First-principles data

Calculations on Ti (P6/mmm) (+3.6% shear strain between [11-20] and [1-100]) with OFR2 yield a density of states N(E) averaged over approximately EF ± 0.2 eV of 0.905 states/eV per atom, a mean magnitude of the group velocity on the Fermi surface of 2.135 10⁵ m/s, an energy difference ΔE with respect to the unstrained lattice of 4.503 meV per atom and a shear stress τ of 2.317 GPa. Calculations on Li₂HfSSe₂ (C2/m, monoclinic) with DFT-LDA (remark: doubtful: it includes the strain energy of another functional's geometry) yield an E_form of -1.41 eV atom⁻¹. With DFT (PBEsol), we obtain for Mn5Ru (Amm2) (remark: doubtful: the reference from which the result counts may be unsound) an E_form of -0.01 eV atom⁻¹. With HSE06 hybrid DFT, we obtain for VC (P-6m2, hexagonal) a transverse elastic wave velocity in the polycrystal of 5.615 km/s and a Debye characteristic temperature from elastic data of 890.1 K. Calculations on Hf₄N₂O₅ (I4cm, tetragonal) with DFT (PBEsol) yield a bulk modulus B of 237 GPa. Calculations on Nb₆MoRu (I4/mmm, tetragonal) (under +1.2% shear between [110] and [001]) with PET-OMAD-S (machine-learned potential) yield an energy difference ΔE with respect to the unstrained lattice of 0.329 meV per atom and a shear stress τ of 0.520 GPa. With HSE06 hybrid DFT, we obtain for K3Ag3SbAs (R3m) (at 4.5 GPa) a volume per atom of 26.2 Å³/atom. With HSE06 hybrid DFT, we obtain for In₃GaP₃Sb (Amm2, orthorhombic) a lowest ω_opt(Γ) (< 0 if imaginary) of 52.67 1/cm. With DFT-LDA, we obtain for Ni₂CoIn₂ (P3m1, trigonal) a density of states N(E) averaged over approximately EF ± 0.2 eV of 1.258 states/eV per atom, a near-EF spin polarization of -56.61 % and a largest local spin magnetic moment μ_spin of 1.078 Bohr magnetons. Calculations on SiC (P3m1, trigonal) (under biaxial strain of +2% in the (11-20) plane) with revTPSS yield a mh* (harmonic average over directions) of 0.594 mₑ. In experiments on unstrained SiC (alpha, wurtzite, P63mc), the hole mass is 1 m_e (300 K). Calculations on TiAlO₃ (Pnma, orthorhombic) (-3% uniaxial strain parallel to [010]) with DFT (PBEsol) yield a magnetic moment per atom of 0.20 μ_B/atom. With rev-vdW-DF2, we obtain for W6IrRh (Pm-3) an E_form of 0.02 eV atom⁻¹.